First-principles data

Crystal  Case  Theory  Remark  Minimum Ti–Si bond length [Å]  Longest Ti-Si bond distance [Å]  Minimum Ti–C bond distance to the adsorbed species [Å]  Longest surface–adsorbate Ti–C bond [Å]
bare C54-TiSi2(001)  surface Ti atom (bonded to 6 Si, and to 5 C of the adsorbate; 0.5 Å above the adsorbate-free surface's top heavy atom) beside intact adsorbed Pt(MeCp)Me3, coverage 0.64 per nm²  r2SCAN+rVV10  the thin slab distorts; the surface is metastable, as it has a lower form; partly dissociated, with a bond stretched by over 18%; at best metastable, as a reacted form is lower  2.67  2.89  2.42  2.52